DFT results

Compound, System, Method, ⟨Ga–Br⟩ [Å], ⟨Ga–N⟩ [Å], min. intermol. Br-H dist. [Å], min. intermol. C-H dist. [Å], Shortest intermolecular C···C distance [Å], min. intermol. Ga-C dist. [Å]
solid Ga(C6H15N)Br3 (C6H15N has SMILES CCN(CC)CC), "molecular crystal, space group Pna21, 4 formula units per primitive cell, hypothetical packing copied from the Al analogue, an ordered model of a disordered crystal", rev-vdW-DF2, 2.347, 2.070, 2.84, 2.88, 3.57, 4.36